Within DFT (r2SCAN), Ni₂Fe₂N in P4/mmm, tetragonal is found to have a net moment of 1.35 μB per atom.
K₂CN₂ in I4/mmm, tetragonal was studied in r²SCAN+rVV10, where its net moment equals 0.00 μB per atom.
Zr2Rh in I4/mcm was studied in DFT (r2SCAN), where its net moment equals 0.00 μB per atom.
In₂Rh₅Sc₃ in R-3m, rhombohedral was studied in DFT (r2SCAN), where its net moment equals 0.00 μB per atom.
Within r²SCAN+rVV10, TaInAg₂S₄ in I-42m, tetragonal is found to have a net moment of 0.00 μB per atom.
Co₂Ca₂Si in Immm, orthorhombic was studied in DFT (r2SCAN), where its net moment equals 0.39 μB per atom.
LiTaNi2Sb2 in R3m was studied in DFT (r2SCAN), where its net moment equals 0.00 μB per atom.
Within r²SCAN+rVV10, V2O3(OH) in Pm is found to have a net moment of 0.43 μB per atom.
Within DFT (r2SCAN), CsLiCd2Te3 in Pmm2 is found to have a net moment of 0.00 μB per atom.
CsRaInTe3 in Cmcm was studied in DFT-PBE, where its net moment equals 0.00 μB per atom.
Th₂BaRaO₆ in Imm2, orthorhombic was studied in hybrid DFT (HSE06), where its net moment equals 0.00 μB per atom.
Within r²SCAN+U, FeLi₂SiO₄ in I-42m, tetragonal is found to have a net moment of 0.00 μB per atom.
MgKN in Cmce, orthorhombic was studied in DFT (r2SCAN), where its net moment equals 0.00 μB per atom.
NbHfLuO₆ in Pc, monoclinic was studied in DFT-PBE, where its net moment equals 0.00 μB per atom.
Within DFT (r2SCAN), ReCaO₃ in Pnma, orthorhombic is found to have a net moment of 0.00 μB per atom.
Within r²SCAN+rVV10, PtK₂Br₅ in Cmcm, orthorhombic is found to have a net moment of 0.00 μB per atom.
TlC₃F in R-3m, rhombohedral was studied in r²SCAN+rVV10, where its net moment equals 0.00 μB per atom.
Within r²SCANh, LiNaS in P4/nmm, tetragonal is found to have a net moment of 0.00 μB per atom.
Within hybrid DFT (HSE06), CsLu2AuO4 in P-6m2 is found to have a net moment of 0.00 μB per atom.
LiTlZnSe2 in P3m1 was studied in DFT (r2SCAN), where its net moment equals 0.00 μB per atom.
ZrCoF₆ in P-1, triclinic was studied in r²SCAN+U, where its net moment equals 0.38 μB per atom.
Within r²SCAN+U, Ni₅F₁₂ in P2/m, monoclinic is found to have a net moment of 0.00 μB per atom.
LiBO₂ in I-42d, tetragonal was studied in DFT (r2SCAN), where its net moment equals 0.00 μB per atom.
Within DFT (r2SCAN), V3SiB4 in P-6m2 is found to have a net moment of 0.00 μB per atom.